GeNiPd in P4/nmm, No. 129, (100)-oriented surface, 7.3 Å film by DFT-PBE → γ_surf 1.47 J/m^2